* Ba₂Au₆Tl₃In₃ (No. 6): r²SCAN calculated band gap 0.00 eV